According to r2SCAN + harmonic transition-state theory, a near-interfacial N-centered dangling bond (back-bond atoms: 2 Si) in a nitrided-SiO2-on-Si(110) structure (0.3 Å into the amorphous SiO2 from interface 2, total charge 0, reaction: N-H → bare N + H in a nearby bond) (remark: one path at one site in one model; only H's modes are counted; no tunnelling; not checked against measurements) has a KIE (k_H/k_D) of the forward reaction at 125 °C of 4.6, a KIE (k_H/k_D) of the forward reaction at 400 °C of 2.6, a kinetic isotope effect on the reverse rate constant, k_H/k_D, at 125 °C of 2.1 and a kinetic isotope effect on the reverse rate constant, k_H/k_D, at 400 °C of 1.7.

According to r2SCAN + harmonic transition-state theory, an O vacancy near the interface of amorphous SiO2 on amorphous InGaZnO4 (0.3 Å into the amorphous SiO2 from interface 1, total charge 0, reaction: the O vacancy + H2 → 2 H on its cations) (remark: one path at one site in one model; may include a change elsewhere in the stack; only H's modes are counted; no tunnelling; not checked against measurements) has a KIE (k_H/k_D) of the forward reaction at 125 °C of 2.6, a KIE (k_H/k_D) of the forward reaction at 400 °C of 2.2, a kinetic isotope effect on the reverse rate constant, k_H/k_D, at 125 °C of 2.0 and a kinetic isotope effect on the reverse rate constant, k_H/k_D, at 400 °C of 1.7.

At the r2SCAN + harmonic transition-state theory level, a •Ge≡Si3 dangling-bond center close to the SiO2/relaxed Si0.75Ge0.25(001) interface (0.5 Å into the Si0.75Ge0.25 from interface 2, total charge 0, reaction: Ge• + H2 → Ge-H + H) (remark: one path at one site in one model; a doubtful saddle; no saddle lies above both ends; only H's modes are counted; no tunnelling; the same calculation in HSE06 missed its lab check) shows a KIE (k_H/k_D) of the forward reaction at 125 °C of 4.1 and a KIE (k_H/k_D) of the forward reaction at 400 °C of 2.7.